DFT-HSE06 run on ordered K0.75Na0.25H (Pm-3m) finished: theoretical bandgap = 3.2 eV
r2SCAN+rVV10 run on Ca2Y2Te5 (R-3m) finished: theoretical smallest direct bandgap minus fundamental bandgap of an isolated layer = 0.61 eV, ionisation energy of a free-standing layer = 6.44 eV, vacuum-level shift from one side of a freestanding layer to the other = 0.00 eV, theoretical ΔEg (free-standing 1L − bulk) = 0.28 eV, 2D magnetization M2D of a freestanding layer = 0 μB per nm²
DFT-PBE run on Al5Am3Ga4 (P4/mmm) finished: crystallographic density Dx = 7.99 g/cm³, cohesive energy per atom = 3.20 eV per atom, density of states at the Fermi level = 0.58 per eV per atom
DFT-r2SCAN run on MnP2 (C2/m) finished: theoretical bandgap = 0.0 eV
an optimally tuned hybrid (PBE-based) run on B2CaO6Ti (R-3) finished: min. direct gap minus Eg (optimally tuned hybrid DFT) = 0.00 eV, tuned short-range exact-exchange admixture = 30.1 %, ⟨r²⟩ − ⟨r⟩² of the Wannier function used for tuning = 0.94 Å²
the learned potential PET-MAD (on structures that it relaxed and DFT didn't) run on ordered Ta0.5Nb0.5N (P-6m2), ion: Cu, by: interstitial finished: MLIP-predicted Em(Cu_i) = 3.05 eV, 3D migration barrier of interstitial Cu (machine-learning potential) = 4.53 eV
DFT-PBE run on TbRh3B2 (P6/mmm) (remark: 4f moments left out) finished: magnetic moment = 0.0 Bohr magnetons per atom
r2SCAN+rVV10 run on CuHgSeTeTl (Pnma) finished: formation energy = -0.2 eV per atom
DFT-r2SCAN run on FeTe (P42/mmc) finished: formation energy = 0.3 eV per atom
DFT-r2SCAN run on H4Na2Zn (P21/m) finished: formation energy = -0.2 eV per atom
DFT-r2SCAN run on PdRa5Tl2 (Fmmm) finished: crystallographic density Dx = 7.42 g/cm³, formation energy ΔEcp relative to the most competing phases = 25 meV/atom, cohesive energy per atom = 2.28 eV per atom, density of states at the Fermi level = 0.57 per eV per atom
r2SCAN+rVV10 run on F5Ta (I4/mmm) finished: bulk modulus B = 28 GPa